PBEsol predicts that vanadium at the Pt position (site 3 of 3) in a sheet of ordered PtS1.5Se0.5 (site fraction 1/12) (remark: doubtful) has a calculated largest energy gap near the Fermi level of 0.461 eV.
HSE06 predicts that a neutral Ga vacancy (site 3 of 3) in In4Ga3PAs6 (space group P1) (28-atom cell) has a calculated largest energy gap near the Fermi level of 0.635 eV and a calculated occupied-unoccupied gap of 0.000 eV.